We ran hybrid DFT (HSE06) on HfSi5C6 [Pm] and found that its computed max. energy gap near E_F is 2.025 eV and its computed E_LUMO − E_HOMO is 2.025 eV.

We ran DFT (PBEsol) on a La substitutional on Ca (La_Ca) in CaLi2 [I41/amd] (1-in-8 replacement) and found that its length of lattice vector a is 6.083 Å, its lattice parameter c is 8.747 Å, its avg. dopant–NN distance (16 neighbors) is 3.613 Å and its ΔV_atom/V_atom is -0.909 %.

When a nanosheet of Bi2Sb2S3Te3 [Cm] (2-layer) is calculated with PBE+D3(BJ), the mean nearest-neighbor separation is 2.820 Å, the distance between the outermost atomic planes is 16.98 Å and the average interlayer spacing is 9.705 Å.

When a (010)-oriented surface of ZrTiNiSi3 [Amm2] (d_slab = 7.4 Å) is calculated with RPBE, the workfunction is 3.84 eV.

When a (11-20)-oriented surface of CdZnS2 [P3m1] (d_slab = 3.9 Å) is calculated with DFT (PBE), the ionization potential is 6.31 eV.

We ran DFT (PBE) on the (001) surface of PdSn4 [Ccce] (13.1 Å film) and found that its workfunction is 4.21 eV.

We ran PET-MAD-S 1.6+D3(BJ) (machine-learned potential) on a (100)-oriented surface of Sc4InN5 [C2/m] (d_slab = 4.6 Å) and found that its surface energy is 3.92 J/m2.

When a nanosheet of In4TeSeS2 [Cm] (3-layer) is calculated with SevenNet-l3i5+D3(BJ) (machine-learned potential), the cleavage energy is 0.25 J/m2.

When CaPbHfTiO6 [Pm] is calculated with DFT (LDA) (remark: doubtful: it includes the strain energy of another functional's geometry), the E_form is -3.17 eV atom⁻¹.

When a Si substitutional on Al (Si_Al) in In2AlAs3 [I-4m2] (1-in-5 replacement) is calculated with DFT (PBE), the length of lattice vector a is 4.256 Å, the lattice parameter c is 18.17 Å, the avg. dopant–NN distance (4 neighbors) is 2.466 Å and the ΔV_atom/V_atom is 0.563 %.

We ran DFT (PBE) on a (001)-oriented surface of CaAg [Cmcm] (d_slab = 11.7 Å) and found that its workfunction is 3.11 eV.

We ran DFT (PBEsol) on the neutral Al vacancy (V_Al) (4-fold site) in theta-Al2O3 (calculated in a cell of 30 atoms) and found that its total spin moment per cell is 2.999 μB and its largest on-site spin moment is 0.613 μB.

When a (10-10)-oriented surface of HfN [P63/mmc] (d_slab = 8.1 Å) is calculated with WC (remark: doubtful: it includes the strain energy of another functional's geometry), the surface energy is 2.36 J/m2.

When Co5NiCu2 [P2/m] is calculated with DFT (LDA) (remark: doubtful: it includes the strain energy of another functional's geometry), the alloy formation enthalpy from the R-3m parent compounds Ni3Cu and Co3Cu is 11.28 meV per atom.

When Bi substituting for Ge in GeSiO4 [I41md] (1 in 6) is calculated with DFT (LDA), the length of lattice vector a is 6.138 Å, the lattice parameter c is 5.668 Å, the avg. dopant–NN distance (6 neighbors) is 2.095 Å and the ΔV_atom/V_atom is 5.304 %.

When a Cl substitutional on Se (Cl_Se) (next to 3 Li) in LiNa2CuSe2 [P-6m2] (dopant: Cl, 12.5%) is calculated with DFT (PBEsol) (remark: doubtful), the total spin moment per cell is 0.122 μB and the largest on-site spin moment is 0.005 μB.

We ran DFT (PBEsol) on a neutral N vacancy in ZrN [P63/mmc] (36-atom cell, N-rich) and found that its ΔE_f is 3.62 eV.

When Al3GaN4 [P-43m] is calculated with DFT (PBE), the alloy formation enthalpy from the F-43m parent compounds AlN and GaN is 2.029 meV per atom.

When a nanosheet of Ta3Se4S2 is calculated with MACE-MPA-0 (machine-learned potential) (remark: doubtful: the cell and its end members may not have kept one structure), the enthalpy of mixing from the two-dimensional end members TaS2 and TaSe2 of the same structure type is -1.071 meV per atom.

When the (001) surface of HfTi4N5 [Immm] (7.6 Å film) is calculated with DFT (PBEsol), the DOS within ~0.2 eV of E_F is 0.518 states/eV per atom.

We ran DFT (PBEsol) on CdHgTe2 [P-4m2] and found that its highest Γ-point phonon frequency of the simulation cell is 148.0 cm⁻¹ and its alloy formation enthalpy from the F-43m parent compounds CdTe and HgTe is 4.021 meV per atom.

When a sheet of Hf2ZrTiS8 is calculated with hybrid DFT (HSE06), the EA is 5.22 eV.

We ran PBEsol+D3 on a nanosheet of BiInSe3 [P21/m] (1-layer slab) and found that its EA is 5.14 eV.

We ran DFT (PBE) on a (001)-oriented surface of GdFeO3-type BaZrS3 (d_slab = 3.5 Å) and found that its ionization potential is 4.46 eV.

We ran PBE+D3 on a (11-20)-oriented surface of ZnHgSTe [P3m1] (d_slab = 6.5 Å) and found that its ionization potential is 5.60 eV.

When Fe7NiB4 [Amm2] is calculated with DFT (PBE), the magnetization M is 1.11 μB/atom.

When a Ta substitutional on Nb (Ta_Nb) in WNbSi4 [C2/m] (1-in-6 replacement) is calculated with DFT (LDA) (remark: doubtful: it includes the strain energy of another functional's geometry), the energy of substitution is 0.18 eV.

When Cd substituting for Re in ReRu3 [P63/mmc] (1 in 6) is calculated with r2SCAN+rVV10 (remark: doubtful: it includes the strain energy of another functional's geometry), the energy of substitution is 2.36 eV.

When a N substitutional on C (N_C) (site 5 of 5) in Al4HfZrC5 [Cm] (1-in-15 replacement) is calculated with PET-OMAD-S (machine-learned potential), the energy of substitution is -2.08 eV.

When a Nb substitutional on Zr (Nb_Zr) in ZrTiSi4 [F222] (1-in-6 replacement) is calculated with DFT (PBEsol), the energy of substitution is -0.21 eV.

When the (001) surface of BaCO3 [Pnma] (8.9 Å film) is calculated with HSE06@PBE, the computed smallest valence-to-conduction band gap at the same k-point is 4.894 eV.

When SnS2 (P63mc) is measured, a = 3.649 Å (C27 polytype). When SnS2 (α) is measured, the density is 4.5 g/cm³. When 4H-SnS2 [P63mc] is calculated with PBE+D3(BJ), the length of lattice vector a is 3.667 Å, the lattice parameter c is 11.61 Å, the crystallographic density D_x is 4.492 g cm⁻³, the mean nearest-neighbor separation is 2.582 Å and the average interlayer spacing is 5.804 Å.